{"compound": "R3m-structured InGaZnO₄ with 7.7×10²⁰ Tl atoms per cubic centimeter in place of 6.25% of its Zn atoms", "system": "Ga and Zn on separate crystal planes, periodically arranged neutral dopants, cell fixed to the undoped r2SCAN one, spin-orbit interaction omitted", "method": "TASK on r2SCAN geometries", "remark": "not checked against measurements; its carriers are neither clearly free nor bound", "shift on doping of the lowest level into which the conduction band edge splits [eV]": -0.280, "spectral weight of the lowest level into which the conduction band edge splits [%]": 85, "shift on doping of the second-lowest level into which the conduction band edge splits [eV]": 1.037, "spectral weight of the second-lowest level into which the conduction band edge splits [%]": 14}